| Formula | Symmetry | Functional | Result |
|---|---|---|---|
| tetragonal Mo₂YGe₂C | P4/mmm | r²SCAN | average volume per atom 16 Å3/atom |
| LaZn2GaGe | Imm2 | r²SCAN | electron occupation of the 5d subshell per lanthanum atom 2.4; La 5d-band center vs. EF (occupied states) -2.76 eV; electron occupation of the 4f subshell per lanthanum atom 0.2; La 4f-band center vs. EF (occupied states) -1.68 eV; electron occupation of the 3d subshell per zinc atom 9.9; Zn 3d-band center vs. EF (occupied states) -7.87 eV |
| Ti2TeS6 | C2/m | r2SCAN+rVV10 | elastic constant C44 32.2 GPa; elastic constant C55 39.2 GPa; elastic constant C66 28.6 GPa; elastic constant C15 22.4 GPa; elastic constant C25 9.5 GPa; elastic constant C35 32.8 GPa |
| rhombohedral BiRbTeSe | R3m | r2SCAN shifted to the HSE06 gap with spin–orbit coupling | long-wavelength limit of the optical refractive index n∞ 3.38; high-frequency dielectric constant 11.4; index of refraction n for 589 nm light 3.77; birefringence in the long-wavelength limit 0.525; birefringence (λ = 589 nm) 0.214; threshold energy for direct absorption of 1 per micrometer 1.20 eV |
| tetragonal Sn₂GaMg₄ | I4/mmm | r²SCAN | R at λ = 450 nm 66 %; R at λ = 550 nm 68 %; R at λ = 633 nm 68 %; R at λ = 650 nm 67 % |
| SnTe2Se | Cmcm | r2SCAN+rVV10 | ratio of absorption cross-section to particle volume for a small sphere suspended in water at wavelengths of 400 to 700 nm 10 μm²/μm³; ratio of absorption cross-section to particle volume for a small sphere suspended in water at wavelengths of 700 to 1350 nm 4.9 μm²/μm³ |
| Tl3Ca2UTe6 | C2/m | r2SCAN+rVV10 shifted to the HSE06 gap | calculated E_onset − Eg 0.41 eV; threshold energy for direct absorption of 10 per micrometer 1.28 eV; direct absorption coefficient at 589 nm 17 per μm; ideal solar cell efficiency η (thickness L = 0.5 μm, direct absorption) 14.2 % |
| monoclinic In₅Pt₂Ca₄ | P2/m | r²SCAN | average volume per atom 26 Å3/atom |
| Ba2RhH5 | I4mm | HSE06 | calculated band gap Eg 0.8 eV |
| VP2O7 | P21 | r2SCAN+U | μ0M 0.093 T |
| monoclinic FeS₂C₂N₂ | C2/m | r2SCAN+rVV10 | B/G ratio 1.99; compressional wave velocity 4.21 km s⁻¹; transverse sound velocity 2.31 km s⁻¹; mean sound velocity vm 2.58 km s⁻¹; Debye temperature 302 K; glass limit of κ_lat 0.76 W/(m K) |
| tetragonal In₄Mn₃Cl₁₀ | I4/mmm | r2SCAN+U+rVV10 | magnetic moment per atom 0.0 μB per atom |